hybrid DFT (HSE06) run on interstitial H near Si₃N₄-covered polar faces of GaN, 0.0 Å into the amorphous Si3N4 from interface 2, the N face, (000-1), of GaN against Si3N4, bonded to 1 N at charge +1, bonded to 1 N at charge -1 (remark: one site in one model; the defect moves or rebonds away from this site; the H stays a proton, with its electrons on the stack's own atoms; this method missed its lab check) finished: ε(+1/-1) − E_VBM, GaN = 1.99 eV, trap depth below the GaN conduction band edge, +1/-1 transition = 1.22 eV, thermodynamic charge-state transition energy (+1/-1) measured from the valence band top of amorphous Si₃N₄ = 1.70 eV, CTL (+1/-1) depth below the a-Si₃N₄ CBM = 2.74 eV
HISS run on interstitial H atom near the interface of Al₀.₂₅Ga₀.₇₅N strained in-plane to GaN(0001), 0.1 Å into the Al0.25Ga0.75N from interface 2, the N face, (000-1), of GaN against Al0.25Ga0.75N, bonded to 1 Ga + 1 N at charge +1, bonded to 1 Al + 2 Ga at charge -1 (remark: one site in one model; a metastable level in HSE06; the same calculation in HSE06 missed its lab check) finished: ε(0/-1) − E_VBM, GaN = 2.26 eV
TASK run on vacant O site near the boundary between SiO₂ and GaN(11̄00), within a-SiO₂, 1.4 Å beyond interface 2, first shell of 2 Si (remark: one site in one model; a metastable level in HSE06; the same calculation in HSE06 missed its lab check) finished: ε(+2/+1) − E_VBM, GaN = 1.57 eV, ε(+1/0) − E_VBM, GaN = 0.76 eV
hybrid DFT (HSE06) run on N vacancy with added F near the interface of Al2O3 on GaN(0001), distance from interface 1 1.5 Å, within GaN, (0001) Ga-face in contact with Al₂O₃ (remark: one site in one model; a metastable level; this method missed its lab check) finished: ε(+2/+1) − E_VBM, GaN = 2.60 eV, ε(+1/0) − E_VBM, GaN = 1.81 eV
HISS run on three-Ga-backed N dangling-bond trap near the HfO₂-on-GaN(0001) interface, distance from interface 2 1.3 Å, within GaN, (0001̄) N-face in contact with HfO₂ (remark: one site in one model; a metastable level in HSE06; the same calculation in HSE06 failed its lab check on Si and SiC) finished: ε(0/-1) − E_VBM, GaN = 1.92 eV
hybrid DFT (HSE06) run on V_Ga near the interface of pseudomorphic Al₀.₅Ga₀.₅N on GaN(0001), GaN (0001̄) N-face against Al₀.₅Ga₀.₅N, interface 2, 6.0 Å into Al₀.₅Ga₀.₅N, site bonded to 4 N (remark: one site in one model; one charge is only metastable; the defect moves or rebonds away from this site; includes a wider rearrangement of the stack; not converged with the cell's size; this method missed its lab check) finished: ε(+4/+3) − E_VBM, GaN = -0.18 eV, trap depth below the GaN conduction band edge, +4/+3 transition = 3.39 eV, ε(+4/+3) − E_VBM, Al₀.₅Ga₀.₅N = 0.29 eV, trap depth below the Al₀.₅Ga₀.₅N conduction band edge, +4/+3 transition = 3.86 eV
hybrid DFT (HSE06) run on an N dangling bond (backed by three Ga) with added H near the interface of Al2SiO5 on GaN(0001), 1.2 Å into the GaN from interface 2, the N face, (000-1), of GaN against Al2SiO5 (remark: one site in one model; a lower structure may be missing; this method missed its lab check) finished: ε(+2/+1) − E_VBM, GaN = 0.18 eV, ε(+1/0) − E_VBM, GaN = 0.81 eV